formula & symmetry & case & functional & remark & result \\
\hline
bare W(110) & - & ordered monolayer of the phosphonic acid C4H11O3P (R-PO(OH)2 → RPO3* + H2, R = butyl), 4.72 molecules per nm², 1 per cell & optB88-vdW on rev-vdW-DF2 geometries & this kind of calculation missed its lab check; such changes were mostly too negative; noisy by about 0.05 eV & Φ_coated − Φ_uncoated -1.68 eV \\
gas-phase ion-pair formation e⁻ + ZnH(OEt) → ZnH⁻ + OEt⁺ (rearranged) + e⁻ & - & - & r2SCAN-D4//ωB97X-D3(BJ) & not checked against measurements & Eth (thermochemical, 0 K) 9.21 eV \\
beta-Si₃N₄ & - & Oᵢ center, spin-polarized, total moment 1 μB at charge state -1 and 0 μB at charge state -2 & DFT-HSE06 & one charge is never the lowest (negative U); such values missed their lab check & reorganization energy in charge state -1, from the optimized geometry of charge state -2 1.29 eV; reorganization energy in charge state -2, from the optimized geometry of charge state -1 2.12 eV \\
bare Mo(110) & - & surface Mo atom (bonded to 10 Mo, and to Br of the adsorbate; level with the adsorbate-free surface's top heavy atom; one of 3 alike) beside reacted HBr (split into Br (on Mo) and H (on Mo)), coverage 0.89 per nm² & r2SCAN+rVV10 & other products may be lower & shortest Mo-Mo bond distance 2.67 Å; longest Mo-Mo bond distance 3.16 Å; Mo–Br(ads) bond length 2.70 Å \\
the reaction Ru(Cp)* → Ru(cyclo[CCHCHCHCH])* + H* on Ru(0001) & - & - & harmonic transition-state theory on r2SCAN+rVV10//rev-vdW-DF2 & the same calculation in rev-vdW-DF2 missed its lab check on barriers & base-10 logarithm of the forward reaction rate constant in s⁻¹ at 200 °C 3.0; base-10 logarithm of the forward reaction rate constant in s⁻¹ at 300 °C 4.5; base-10 logarithm of the forward reaction rate constant in s⁻¹ at 400 °C 5.6; log10 of the reverse reaction rate per site in s⁻¹ at unit coverages and 300 °C 2.1 \\
gaseous tetrahydrofuran (THF) & - & O atom (bonded to 2 C), isolated molecular species & r2SCAN on r2SCAN+rVV10 geometries & - & Bader charge on O in the ground state -1.10 e; QTAIM charge of O in the presence of the core hole, including the hole's charge -0.62 e \\
one added water molecule (whole or as two hydroxyls) in amorphous In-Ga-Zn oxide (In:Ga:Zn = 3:2:1) & - & at a site beside a void where it rests at charge 0 as two hydroxyls, with O bonded to Ga at 1.96 Å, In at 2.11 Å, and O bonded to Ga at 2.01 Å, Zn at 2.15 Å, In at 2.28 Å & DD-PBE0 & a learned potential made the glass; not checked against measurements, and a related check on crystals missed; one site in one model & energy of the dissociated state (two OH groups) relative to the molecular state -0.83 eV \\
aqueous-phase transformation of the distorted octahedral complex [ZrF(OH)₃(H₂O)₂] into the trigonal bipyramidal complex [ZrF(OH)₃(H₂O)] (both singlets) & - & balanced with H2O(l) & ωB97M-V/SMD//B3LYP-D4 with no outer waters & not checked against measurements & standard Gibbs energy change (ΔG°, 25 °C) 15.9 kJ mol⁻¹ \\
bare (-111)-oriented monoclinic HfO₂ surface & - & one impact of a neutral 15 eV Ar atom, incident along the normal, aimed at a point 0.1 Å from the highest Hf atom, on a line that passes 1.69 Å from O at the top and 0.10 Å from Hf 0.9 Å below the top, slab at 0 K, depths below the host's highest atom, negative above it & r2SCAN molecular dynamics & one trajectory, not a mean & nearest-neighbor distance of the projectile at t = 1.3 fs 3.92 Å; nearest-neighbor distance of the projectile at t = 8.9 fs 3.35 Å; nearest-neighbor distance of the projectile at t = 16.6 fs 2.81 Å; nearest-neighbor distance of the projectile at t = 24.3 fs 2.35 Å; nearest-neighbor distance of the projectile at t = 32.7 fs 1.87 Å; nearest-neighbor distance of the projectile at t = 38.4 fs 1.71 Å \\
GeCl₂(NiPr₂)⁻ + Cl dissociation channel of electron attachment to an isolated GeCl₃(NiPr₂) molecule & - & - & PBE0-D3(BJ)//ωB97X-D3(BJ) & not checked against measurements & Eth (thermochemical, 0 K) 0.81 eV \\
adsorbed Cu monomer on compressively strained Ta(110) (3%, biaxial) & - & - & transition-state theory on RPBE with r2SCAN+rVV10's prefactor & not checked against measurements & single-path hopping rate in the most favourable direction at 25 °C 3.5e+07 s⁻¹; single-path hopping rate in the most favourable direction at 100 °C 2.9e+08 s⁻¹; single-path hopping rate in the most favourable direction at 250 °C 3.2e+09 s⁻¹; single-path hopping rate in the most favourable direction at 400 °C 1.2e+10 s⁻¹ \\
surface step IrH* + H* → Ir* + H₂* on the Ir(111) surface & - & - & optB88-vdW//rev-vdW-DF2 & the same calculation in rev-vdW-DF2 missed its lab check; probably too high; no saddle, and the path may rise further; the top lies below the separated reactants or products & maximum energy along the proposed reaction path, relative to the separately adsorbed reactants 0.92 eV \\
surface dissociation step CH₃CCH₃* + * → CH₃CCH₂* + H* on N/Ti-terminated TiN(100) & - & - & r2SCAN+rVV10//rev-vdW-DF2 & not checked against measurements & ΔE_rxn (species adsorbed separately) 0.21 eV \\
bare Si(001)-2×1 & - & band of the symmetric Si-H stretch of SiH3 bonded to Ge (one mode per cell) at the reacting site after the step SiH4(g) → SiH3* + H* (at neighbouring atoms of two dimers in one row (bare Ge and bare Ge)), computational cell 2.4 nm² in area & rev-vdW-DF2 & the product may have lower forms & harmonic normal-mode frequency 2132 1/cm \\
5-layer stack of BN in Ab Bc Ab Ca Ab stacking & - & stacking listed bottom to top, anions in uppercase & HSE06-D3(BJ) on r2SCAN+rVV10 geometries & not checked against measurements & potential step (top vacuum minus bottom vacuum) -8.8 mV; vertical 2D polarization (up is positive) -0.078 pC/m \\
wurtzite AlN alloyed with Mg and Ge at 8.33% and 8.33% of the cation sites, respectively & - & fully relaxed Al₄₀Mg₄Ge₄N₄₈ supercell, one special quasi-random structure & r2SCAN+rVV10 & - & effective coordination number of Al 3.9; average bond length of Al 1.888 Å; effective coordination number of Mg 4.0; average bond length of Mg 2.031 Å; effective coordination number of Ge 4.0; average bond length of Ge 1.878 Å \\
hydrogenated amorphous silicon carbide (SiC:H) with 42% H (modelled as Si40C44H60) & - & reaction Si-Si + NH3 → Si-NH2 + H-Si of one molecule with one Si-Si bond, at one 2.21 Å bond picked as typical, with the attacked Si bonded to 1 H, 2 C and 1 Si, and the leaving Si to 3 C and 1 Si at angles of 88°, 100° and 115° to the bond, at the transition state & r2SCAN+rVV10 & the glass is a bond-switching model; other bonds change too; the attacked bond doesn't fully break & imaginary-mode wavenumber with the rest of the host held rigid 1252 1/cm; Si(attacked)–Si(leaving) distance 2.44 Å; interatomic distance from the attacked Si center to the N of the reacting molecule 1.86 Å; distance between the N of the molecule and the transferred H 1.45 Å; leaving Si–transferred H separation 1.77 Å \\
cyclo[CH2CH2CH2CHCH] adsorbed on Sc/Si-terminated ScSi(010) (axes c < a < b) & - & - & rev-vdW-DF2 & the program warned about an electronic state & ΔE_ZPE upon adsorption -0.07 eV; adsorbate net charge from Bader charge analysis -0.96 e; change in work function due to adsorption of one adsorbate per 1.16 nm² 0.27 eV; maximum harmonic vibrational wavenumber of the adsorbate 2980 1/cm \\
atomic H adsorbed on Ni/Si-terminated NiSi(111) precovered with 5.2 H per nm² & - & slab area 1.16 × 10⁻¹⁴ cm² per cell & RPBE//rev-vdW-DF2 & the same calculation in rev-vdW-DF2 missed its lab check on clean surfaces; the layer rearranges into a higher form than its reference, and a lower one may exist; the search may have missed a lower arrangement of the layer & H₂(g)-referenced formation energy 0.11 eV; weakening of adsorption relative to the clean surface (positive if weaker) 0.63 eV \\
Σ37 (743)[-111] symmetric tilt grain boundary in bcc Nb & - & - & RPBE & the same calculation in r2SCAN missed its lab check; may depend on the cell's size & grain boundary energy 0.680 J/m2 \\
tetragonal (P42/nmc) ZrO2 with Si on 12.5% of the cation sites, with the dopants clustered on neighbouring sites & - & stress-free, Zr28Si4O64 cell & DFT-PBEsol & the same calculation in r2SCAN+rVV10 missed its lab check; the monoclinic phase is strongly distorted; the tetragonal cell is distorted, and is tetragonal only on average & energy relative to the monoclinic phase -21.2 meV per formula unit \\
initially bare Cu(100), after adsorbing 7.9 I per nm² & - & reaction HI(g) → I(surface) + 1/2 H2(g), 1.01 nm² cell & RPBE//r2SCAN+rVV10 & r2SCAN+rVV10 missed its lab check; a rebuilt layer, which a real surface needn't reach & avg. reaction energy, zero to current coverage -0.81 eV \\
Pca2_1 HfO₂:Y with 6.25% Y on the cation sublattice and 1.56% compensating plus 1.56% uncompensated V_O on the O sublattice & - & zero stress, single Hf₃₀Y₂O₆₂ SQS, homogeneous polarization switching via Pbcm, O ions crossing the cation planes & DFT (LDA) & not checked against measurements & transition-state energy for polarization switching, relative to the initial polar state 157.6 meV per formula unit; ΔE between final and initial polarization states, E_final − E_initial, with dopants kept on their original sites 11.9 meV per formula unit; c-axis spontaneous polarization, half the polarization change on switching 66.9 μC cm⁻² \\
Al₇BN₈ & Cm, monoclinic & Ge_Al center, chemically ordered alloy, 4b position with a first shell of 4 N at a mean radius of 1.88 Å, each μ fixed at its elemental-phase value & r2SCAN with HSE06 band edges & a lower state may be missing; not checked against measurements & ΔHf (EF = E_VBM + Eg/2) 2.78 eV; lowest-formation-energy charge state at midgap 1 e \\